Computed values

According to scalar-relativistic MP2, the sodium–phosphorus neutral-atom pair in isolation (lowest electronic state found, relative to the separate atoms) (remark: not checked against measurements) has a two-body interaction energy at 0.1 Å separation of 12196.6 eV, a two-body interaction energy at 0.125 Å separation of 8565.0 eV, a two-body interaction energy at 0.15 Å separation of 6323.4 eV, a two-body interaction energy at 0.2 Å separation of 3742.6 eV, a two-body interaction energy at 0.25 Å separation of 2358.6 eV and a two-body interaction energy at 0.3 Å separation of 1564.6 eV.

At the HSE06 ΔSCF on r2SCAN geometries level, N substituting for O (N_O) in anatase (TiO2) (charge -1, atom: Ti with 1 N at 1.92 Å and 5 O at 1.94 to 2.12 Å, 1.9 Å from the defect) (remark: such values missed their lab check, which had only other elements) shows a Ti 2p binding energy shift with respect to the pristine bulk of -0.85 eV.

At the HSE06 on r2SCAN geometries level, an In atom (neighbours O at 2.09, 2.12, 2.16, 2.16 and 2.21 Å; nearest metal Ga at 3.00 Å; 4.37 Å from the defect) at interstitial H (charge 0; as H on metal; nearest metals Zn at 1.7 Å, Zn at 1.8 Å, In at 3.0 Å, Zn at 3.1 Å and Ga at 3.5 Å) in a-InGaZnO4 at a low density of 5.24 g/cm³ (remark: a learned potential made the glass; the structure isn't a minimum in HSE06; this form is never the stable one in HSE06) shows an atomic s spin population ρs in the PAW sphere of -0.002 electrons, a p-orbital spin population in the atom's PAW sphere of 0.001 electrons and a d-orbital spin population in the atom's PAW sphere of 0.002 electrons.

At the scalar-relativistic Hartree-Fock level, the boron–zinc neutral-atom pair in isolation (lowest electronic state found, spin-unrestricted) (remark: unlike r2SCAN's) shows a number of unpaired electrons (nα − nβ) at r = 0.5 Å of 3.

According to HSE06 ΔSCF on r2SCAN geometries, the H–H complex (H_i–H_i) in GaN (charge 0, atom: N with 4 Ga at 1.94 to 1.98 Å, 2.2 Å from the defect) (remark: such values missed their lab check) has a N 1s binding energy shift with respect to the pristine bulk of -0.10 eV.

At the CCSD(T)//ωB97X-D3(BJ) level, dissociative electron ionisation of an isolated CH3CHFCH3 molecule giving neutral CH3CHFCH2, H⁺ and 2 outgoing electrons (parent molecule: 2-fluoropropane) shows a 0 K thermochemical threshold energy of 17.98 eV.

According to rev-vdW-DF2, Si2H6* → 2 SiH3* on O-precovered Ru(0001) (5.9 O/nm²) (1.02 nm² cell) (remark: not checked against measurements; an adsorbate has partly split; it may split as it lands) has a reaction energy with each species adsorbed separately of -0.16 eV.

At the HSE06 hybrid DFT level, I substituting for As (I_As) in GaAs (with the pure elements as reservoirs) (remark: not checked against measurements) shows a defect formation enthalpy with the Fermi energy at midgap of 1.72 eV, an equilibrium charge state for a mid-gap Fermi level of 2 e and a ΔEf(q = +2) with the Fermi energy at the VBM of 0.36 eV.

According to DFT-LDA, wurtzite GaN with 16.7% Gd on the cation sublattice ((0001) film at -3% biaxial strain, one quasi-random Ga40Gd8N48 cell) (remark: not checked against measurements) has a basal-plane static dielectric constant at fixed strain of 10.72 and a static dielectric constant along c at fixed strain of 12.14.

According to r2SCAN meta-GGA, wurtzite AlN with In on 16.7% of the cation sites ((0001) film at +2% biaxial strain, one quasi-random Al40In8N48 cell, single domain) (remark: not checked against measurements) has a second-order elastic constant C11 of 330 GPa, a second-order elastic constant C12 of 105 GPa, a second-order elastic constant C13 of 100 GPa, a second-order elastic constant C33 of 310 GPa and a second-order elastic constant C44 of 110 GPa.

According to LAK on r2SCAN geometries, an O atom (bonded to 4 In; 3.19 Å from the defect) at an O vacancy (charge 0; the missing O was bonded to 4 In; nearest metals In at 1.8 Å, In at 2.2 Å, In at 2.9 Å, In at 3.0 Å and In at 3.1 Å) in amorphous-phase In2O3 (remark: such values missed their lab check; a learned potential made the glass; it may ionize in a larger cell; includes a lasting rearrangement of the glass; the sign means little, as η is near 1) has an electric quadrupole coupling constant C_Q of the O-17 nucleus of 1.87 MHz.

According to B2GP-PLYP-D3(BJ)//ωB97X-D3(BJ), the gas-phase dissociation SnH3(OMe) → SnH3 + OCH3 (remark: not checked against measurements) has a ΔE_diss(0 K) of 3.31 eV.

At the transition-state theory on optB88-vdW//r2SCAN+rVV10 level, the reaction [C2H5S2]* + MoO2Cl2 → Cl* + [C2H5S2]MoO2Cl at a full inhibitor layer of 1,2-ethanedithiol (bound by ethanedithiol + OH* → C2H5S2* + H2O; 2.7 per nm²), less one molecule per cell, on a-Al2O3 with an OH site density of 7.2 sites/nm² (1.11 nm² cell, gas at 10 Pa) (remark: not checked against measurements; one patch of a glass that a learned potential made; the slab has a lower form; with estimated vibrations) shows a log10 of the net rate per site in s⁻¹ at 250 °C, ignoring competing reactions of 4.1, a log10 of the net rate per site in s⁻¹ at 400 °C, ignoring competing reactions of 3.5 and a log10 of the net rate per site in s⁻¹ at 550 °C, ignoring competing reactions of 2.7.

At the r2SCAN meta-GGA level, Ir substituting for Si (Ir_Si) in alpha-quartz SiO2 (net spin 2 μB at charge -3 and 1 μB at charge -4) (remark: the spin is unsure; an unsure charge correction; this method missed its lab check) shows an E(−4/−3) - E_VBM of 6.55 eV and an E_CBM - E(−4/−3) of 0.05 eV.

According to r2SCAN meta-GGA, wurtzite GaN with Li on 4.17% of the cation sites and Zr on 8.33% of the cation sites (stress-free, one quasi-random Ga42Zr4Li2N48 cell, single domain) (remark: the same calculation in r2SCAN+rVV10 missed its lab check) has a piezoelectric coefficient d33 of 4.3 pm/V, a piezoelectric coefficient d31 of -2.0 pm/V, a piezoelectric coefficient d15 of -3.2 pm/V and a thin-film piezoelectric coefficient d33,f along c, substrate-clamped of 3.09 pm/V.

According to B3LYP-D4/C-PCM, the intermediate in the aqueous cleavage of the Si-O bond of Si(C3H7)(OH)2-OSiH3 (a cluster model of a low-k film or a silane's monolayer) by HF2⁻ (3 further explicit waters, etchant at 1 mol/L, associative path; at this point: adduct) has a Si–O(leaving group) distance of 1.675 Å, a Si-F bond length (entering group) of 1.758 Å and an angle subtended at the central atom by the added group and the leaving group of 91 °.